Calculations on a Zr–Ta defect pair ($\mathrm{Zr_{Hf}}$–$\mathrm{Ta_{Hf}}$) in monoclinic hafnium dioxide (space group P2$_{1}$/c) (charge 0, spin 1/2, about C1 symmetry, nucleus: Zr with 7 O at 2.04 to 2.28 Å, part of the defect, 3.4 Å from the atom with the most spin) with r2SCAN on HSE06 geometries yield a net spin on the atom (in its Voronoi cell) of 0.029 electrons.

With r2SCAN on HSE06 geometries, we obtain for a N–S defect pair ($\mathrm{N_{i}}$–$\mathrm{S_{C}}$) in 4H-carborundum (4H polytype, charge 0, spin 1/2, on the hexagonal site of C, about C1 symmetry, nucleus: C with 4 Si at 1.86 to 1.90 Å, 1.86 Å from the atom with the most spin) (remark: this charge is never the stable one) a net spin on the atom (in its Voronoi cell) of 0.029 electrons.